Simulation summary

tetragonal hafnium antimonide Hf2Sb(001) surface [I4/mmm], 4.7-Å-thick slab by HSE06 (remark: doubtful: it includes the strain energy of another functional's geometry) => γ_surf 2.39 J m-2
monoclinic calcium tungsten nitride Ca2W2N5(001) surface [C2/m], 22.8-Å-thick slab by PET-MAD-S 1.6 (machine-learned potential) => γ_surf 0.61 J m-2
monoclinic hafnium nitride Hf3N4(001) surface [C2/m], 16.2-Å-thick slab by HSE06 => γ_surf 1.40 J m-2
Ti6TaIn5 [Cmmm], (010) surface, 6.6 Å film by PBEsol => γ_surf 1.45 J m-2
tetragonal RhPt4Al5 intermetallic [P4/m], (101) surface, 5.6-Å-thick slab by HISS (remark: doubtful: it includes the strain energy of another functional's geometry) => γ_surf 1.68 J m-2
Ti3Cu2Al4 [C2/m], (010) surface, 8.5 Å film by PBEsol => γ_surf 1.87 J m-2
tetragonal Ti2NiAl intermetallic [I4/mmm], (100) surface, 8.2-Å-thick slab by PBEsol => γ_surf 1.96 J m-2
orthorhombic titanium vanadium oxide Ti2VO6(001) surface [Pnnm], 12.4-Å-thick slab by r2SCAN => γ_surf 1.77 J m-2
Ca2GaSi [Amm2], (110) surface, 8.9 Å film by MS-B86bl (remark: doubtful: it includes the strain energy of another functional's geometry) => γ_surf 0.78 J m-2
Sr2NH [R-3m], (10-10) surface, 5.4 Å film by PBEsol => γ_surf 0.91 J m-2
monoclinic CdCu2GeS3Se(010) surface [Cm], 11.7-Å-thick slab by mBEEF (remark: doubtful: it includes the strain energy of another functional's geometry) => γ_surf 0.45 J m-2
MgZnTe2 [Pna21], (010) surface, 4.4 Å film by HISS (remark: doubtful: it includes the strain energy of another functional's geometry) => γ_surf 0.26 J m-2
orthorhombic Ti3Rh intermetallic [Cmcm], (001) surface, 13.1-Å-thick slab by vdW-DF3-opt1 (remark: doubtful: it includes the strain energy of another functional's geometry) => γ_surf 2.25 J m-2
monoclinic palladium sulfide Pd5S2(001) surface [C2/c], 10.7-Å-thick slab by HSEsol (remark: doubtful: it includes the strain energy of another functional's geometry) => γ_surf 0.85 J m-2
tetragonal Ni7Al intermetallic [I4/mmm], (100) surface, 3.5-Å-thick slab by PBEsol => γ_surf 2.57 J m-2
hexagonal AuAl intermetallic [P6_3/mcm], (0001) surface, 4.8-Å-thick slab by HSEsol (remark: doubtful: it includes the strain energy of another functional's geometry) => γ_surf 1.16 J m-2